Computed values

At the r²SCAN+rVV10 level, the reaction C3H9OSi* + H2 → C3H10OSi + H* at a full inhibitor layer of (dimethylamino)trimethylsilane (bound by SiMe3(NMe2) + H* → SiC3H9* + C2H7N; 3.0 per nm²) on monoclinic ZrO2(-111), hydroxylated (4.5 bridging OH per nm²) (1.33 nm² of surface per supercell) shows a length of the new H-Zr bond in the product of 1.99 Å.